Calculated properties

triclinic Re₄Sb₂Se₁₁ [P1, #1] | optB86b-vdW | net moment: 0.00 μB/atom
monoclinic platinum vanadium oxide PtVO₂ [C2/m, #12] | r²SCAN+U | net moment: 0.00 μB/atom
tetragonal ordered Sn₀.₇Ge₀.₃ [I4/mmm, #139] | DFT (r2SCAN) | net moment: 0.00 μB/atom
rhombohedral Ta₉W₃Fe₁₄ intermetallic [R3m, #160] | DFT (r2SCAN) | net moment: 0.01 μB/atom
orthorhombic yttrium indium nitride YIn₃N₄ [Pbam, #55] | DFT (r2SCAN) | net moment: 0.00 μB/atom
Ba2VO4 [I4/mmm] | DFT (r2SCAN) | net moment: 0.00 μB/atom
tetragonal Nb₂Mn intermetallic [I4/mmm, #139] | DFT (r2SCAN) | net moment: 0.00 μB/atom
tetragonal manganese iron germanide Mn₅FeGe₂ [P4̄m2, #115] | DFT (r2SCAN) | net moment: 0.43 μB/atom
LaNiSb [F-43m] | HSEsol | net moment: 0.00 μB/atom
monoclinic Cu₄OI₂ [Cm, #8] | r²SCAN+rVV10 | net moment: 0.00 μB/atom
orthorhombic strontium tantalum oxide SrTa₃O₄ [Pbcm, #57] | DFT (r2SCAN) | net moment: 0.00 μB/atom
RhVS4 [Ima2] | r²SCAN+rVV10 | net moment: 0.00 μB/atom